Calculated properties

Formula; Space group; Case; Method; Result
Co₂Mn₂N; P4/mmm, no. 123; +1% biaxial strain parallel to (110); DFT-r2SCAN; "near-Fermi-level density of states (DOS, window half-width ≈ 0.2 eV) 0.594 states/eV per atom; spin polarization P close to the Fermi level -15.95 %; highest spin magnetic moment among all atomic sites 3.144 μ_B"
WPt2Te6; C2/m; -; DFT (LDA); near-Fermi-level density of states (DOS, window half-width ≈ 0.2 eV) 0.643 states/eV per atom